DFT results

compound & symmetry & case & functional & lattice strain Δd/d$_{0}$ of the (11-20) planes [%] \\
\hline
Ti$_{2}$GaC MAX phase & P6$_{3}$/mmc, hexagonal & ε$_{biax}$ = +1.5% in the (11-20) plane & r2SCAN meta-GGA & -0.599 \\
In$_{2}$Ga$_{4}$AlSb$_{7}$ & R3m, rhombohedral & ε$_{biax}$ = +3% in the (11-20) plane & r2SCAN meta-GGA & -1.532 \\
ZnTe & P6422 & -1.2% biaxial strain in the (11-20) plane & HSE06 hybrid DFT & 0.926 \\
RaMoF$_{6}$ & R-3m, rhombohedral & ε$_{biax}$ = -2% in the (11-20) plane & r2SCAN meta-GGA & 1.401 \\
CuZnAs & P6$_{3}$mc, hexagonal & ε$_{biax}$ = -4.5% in the (11-20) plane & r2SCAN meta-GGA & 3.325 \\
FeCoSi & P3m1, trigonal & ε$_{biax}$ = -1% in the (11-20) plane & DFT (PBEsol) & 0.769 \\
BaPbAu$_{2}$As$_{2}$ & P-3m1, trigonal & ε$_{biax}$ = +0.8% in the (11-20) plane & r2SCAN meta-GGA & -0.638 \\
Ga2Al4AsBi5 & P3m1 & +1% biaxial strain in the (11-20) plane & DFT (PBEsol) & -0.742 \\
AlSiSb & P3m1 & -3% biaxial strain in the (11-20) plane & r2SCAN meta-GGA & 2.063 \\
MgHCl & P6$_{3}$/mmc, hexagonal & ε$_{biax}$ = +2.25% in the (11-20) plane & r2SCAN meta-GGA & -2.561 \\
Mg5ZnSe3Te3 & P3m1 & -1.5% biaxial strain in the (11-20) plane & HSE06 hybrid DFT & 1.514 \\
MgCoNi3O8 & R-3m & -1.5% biaxial strain in the (11-20) plane & r2SCAN meta-GGA & 0.754 \\
InGaZnO4 & R3m & -3% biaxial strain in the (11-20) plane & r2SCAN meta-GGA & 3.474 \\
ordered Ta$_{0.5}$Nb$_{0.5}$Pd$_{3}$ & P-6m2, hexagonal & ε$_{biax}$ = +2% in the (11-20) plane & r2SCAN meta-GGA & -1.380 \\
ordered CdSe$_{0.8}$Te$_{0.2}$ & R3m, rhombohedral & ε$_{biax}$ = -0.5% in the (11-20) plane & HSE06 hybrid DFT & 0.474 \\
Mg$_{3}$Y$_{3}$Au$_{2}$Cu & P-62m, hexagonal & ε$_{biax}$ = -2.4% in the (11-20) plane & r2SCAN meta-GGA & 2.671 \\
Zr2AuGa3 & R-3m & +2.4% biaxial strain in the (11-20) plane & r2SCAN meta-GGA & -1.602 \\
BeCd$_{5}$Te$_{6}$ & P3m1, trigonal & ε$_{biax}$ = +2.4% in the (11-20) plane & r2SCAN meta-GGA & -2.296 \\
NbAu$_{2}$ & P6/mmm, hexagonal & ε$_{biax}$ = -1.5% in the (11-20) plane & r2SCAN meta-GGA & 1.221 \\
Hg$_{2}$Cd$_{6}$S$_{7}$Se & P3m1, trigonal & ε$_{biax}$ = +1% in the (11-20) plane & HSE06 hybrid DFT & -1.078 \\
LaGa$_{2}$ & P6/mmm, hexagonal & ε$_{biax}$ = -3.6% in the (11-20) plane & DFT (PBEsol) & 1.943 \\
NiAs-type BaO & - & ε$_{biax}$ = -2.4% in the (11-20) plane & HSE06 hybrid DFT & 2.270 \\
ordered Sn$_{1.25}$Si$_{0.75}$Pb & P3m1, trigonal & ε$_{biax}$ = +1.5% in the (11-20) plane & r2SCAN meta-GGA & -0.973 \\
Cd$_{3}$HgS$_{2}$Se$_{2}$ & R3m, rhombohedral & ε$_{biax}$ = +0.8% in the (11-20) plane & HSE06 hybrid DFT & -0.752 \\